Simulation summary

According to r2SCAN+rVV10, Mg7HgTa4O18 [No. 143] has a mass density of 7.00 g/cm3, a formation energy with respect to competing phases of 31 meV per atom and an E_coh per atom of 6.21 eV/atom.